We ran HSE06 on Al substituting for Zn in Mg4Au2Zn in R-3m (1 in 7) and found that its substitutional energy is 0.3 eV.
We ran r2SCAN+D3(BJ)-ATM on a neutral Se vacancy (site 5 of 8) in ZrSn4S2Se8 in P1 (30-atom cell, from the pure elements) and found that its formation energy E_f is 2.4 eV.